Formula & Case & Method & Remark & Stable defect charge at EF − EV = 0, with EV that of a-In2O3 [e] & Equilibrium defect charge in the n-type limit, EF = EC of amorphous In2O3 [e] \\
\hline
In-site Al near the a-HfO2/a-In2O3 interface & 3.0 angstroms inside the In2O3 (amorphous) from interface 1 & r2SCAN & one site in one model; shallow levels aren't counted & 2 & 0.00 \\